First-principles data

1. LiAg2TaSe4 (I-4): PBEsol volume 25.2 Å³ per atom
2. Pu2SOH2 (P-4m2): PBEsol volume 15.0 Å³ per atom
3. Mg2CrTaN4 (P2/m), -0.75% uniaxial strain parallel to [100]: HSE06 volume 9.9 Å³ per atom
4. Ca2LaAuTe4 (P2/m): PBEsol volume 30.8 Å³ per atom
5. MgCdCu3Sn (P63mc): PET-OMAD-S (machine-learned potential) volume 15.9 Å³ per atom
6. Ti3GeN2 (P63/mmc): MACE-MPA-0 (machine-learned potential) volume 11.8 Å³ per atom
7. Sn3Pb3C4Ge2 (Pmm2), -1% uniaxial strain parallel to [100]: PBEsol volume 20.9 Å³ per atom
8. WMo2Si2C5 (P3m1): PBEsol volume 11.7 Å³ per atom
9. AuCuSnTe3 (P21/m): PET-OMAD-S (machine-learned potential) volume 25.1 Å³ per atom
10. SrAg6Si2 (P4/mmm): SCAN+rVV10 volume 18.5 Å³ per atom
11. In2MnZnF6 (Fm-3m): PBEsol+U volume 14.5 Å³ per atom
12. Mg3Zn3Se4Te2 (P3m1): HSE06 volume 26.8 Å³ per atom